Calculated properties

compound, system, theory, remark, oxygen-17 quadrupolar coupling C_Q [MHz], electric field gradient asymmetry parameter
low-density a-InGaZnO4 (ρ = 5.53 g/cm³), "O atom (bonded to 4 In; 3.18 Å from the defect) at an O vacancy holding two H (charge +2; as one H on metal and a hydroxyl; the missing O was bonded to 2 In and 2 Zn; nearest metals In at 1.9 Å, In at 2.1 Å, Zn at 2.4 Å, Zn at 3.1 Å and Ga at 3.6 Å)", r2SCAN, such values missed their lab check; a learned potential made the glass, 2.09, 0.39